DFT results

crystal; space group; system; method; remark; result
TaCoNiSi3; R3m; (11-20) surface, 5.8 Å film; LDA; -; DOS near EF (about ±0.2 eV) 0.443 states/eV per atom
Pb7S3Se2Te2; P1; -; HSE06; -; "calculated largest energy gap near the Fermi level 0.919 eV; calculated energy gap between occupied and unoccupied states 0.919 eV"
LaPdGa2Al4; P4/mmm; Au substituting for Pd, 1 in 4; MACE-MPA-0 (machine-learned potential); -; substitution energy E_sub 0.8 eV
tetragonal Al2BaS4(100); I422; film thickness 11.5 Å; r2SCAN+D4; -; ionization energy 6.4 eV
Pt4AuCu; P4/mmm; neutral Au-on-Pt antisite (next to 4 Cu and 8 Pt), 24-atom cell, from the pure elements; r2SCAN+SOC; doubtful: it includes the strain energy of another functional's geometry; formation energy E_f 0.1 eV
trigonal RuCrMo2N4(11-20); P3m1; film thickness 5.6 Å; HSE06; -; workfunction 4.5 eV
tetragonal SnCs2Cl4Br2; I4/mmm; -; r²SCAN; -; formation enthalpy -1.7 eV/atom
BaZnGa; P-6m2; neutral Zn interstitial, 24-atom cell; r²SCAN; -; maximum atomic displacement in the host lattice 2.421 angstrom
LN-type SnZnO3; -; Nb_Sn, doped with 25% niobium; r2SCAN+D3(BJ)-ATM; doubtful: the moment doesn't fit the electron count, so bands are partly filled on this k-mesh; "net magnetic moment of the simulation cell (spin only) 0.875 μ_B; highest spin magnetic moment among all atomic sites 0.449 μ_B"
cubic ZnNi4U; F-43m; V_Zn⁰, cell size N_atoms = 24; r²SCAN; -; DOS near EF (about ±0.4 eV) 1.234 states/eV per atom
rhombohedral ordered Ta1.5Nb1.5Pt(10-10); R32; film thickness 10.5 Å; r²SCAN; -; DOS near EF (about ±0.2 eV) 0.952 states/eV per atom
monoclinic Ca5SrSe6(010); C2/m; film thickness 18.9 Å; HSE06; -; "mean nearest-neighbour distance 2.923 angstrom; geometric slab thickness excluding atomic radii 17.11 angstrom; separation of the closest pair of atoms 2.853 angstrom"
monoclinic Pd3IrNb4Si4; Pm; Ta_Nb (site 3 of 4), 1/8 substitution; GGA-PBEsol; -; substitution energy E_sub 0.2 eV
trigonal TaHfCN; P3m1; O_C, 1/9 substitution; r2SCAN+rVV10; -; DOS near EF (about ±0.4 eV) 0.245 states/eV per atom
hexagonal ordered Ta0.5Nb0.5N(10-10); P-62m; film thickness 5.9 Å; r2SCAN+SOC; -; workfunction 4.3 eV
hexagonal InCuSc; P63/mmc; Y_Sc, 1/12 substitution; PET-MAD-S 1.6 (machine-learned potential); -; substitution energy E_sub -0.1 eV